First-principles data

1. ordered NbS1.5Se0.5 (P3m1), under biaxial strain of +2% in the (0001) plane: GFN1-xTB (tight binding) DOS within ~0.2 eV of E_F 1.556 states/eV per atom, strain energy 5.268 meV per atom, average in-plane stress (tensile positive) 2.222 GPa
2. theta-Al2Cu (I4/mcm): optB86b-vdW (remark: doubtful: the k-mesh, or the interpolation on it, may be too coarse) DOS within ~0.2 eV of E_F 0.340 states/eV per atom
3. Al1 In1 S1 Te2, 2D slab: revPBE DOS within ~0.2 eV of E_F 0.283 states/eV per atom
4. Mo3 N4 Nb1 (P-6m2), under biaxial strain of +1% in the (10-10) plane: PBEsol DOS within ~0.2 eV of E_F 0.348 states/eV per atom, strain energy 4.579 meV per atom, average in-plane stress (tensile positive) 7.499 GPa
5. Ga2 Li2 Sr1 (I4/mmm), under biaxial strain of +1% in the (001) plane: LDA DOS within ~0.2 eV of E_F 0.316 states/eV per atom
6. AgCuPdIn (F-43m): WC DOS within ~0.2 eV of E_F 0.328 states/eV per atom, mean magnitude of the group velocity on the Fermi surface 11.10 10⁵ m/s
7. C2 Hf1 Ta1 V1 (R3m): LDA DOS within ~0.2 eV of E_F 0.406 states/eV per atom
8. HfZrTa2Si4 (Pmmm): optB86b-vdW DOS within ~0.2 eV of E_F 0.447 states/eV per atom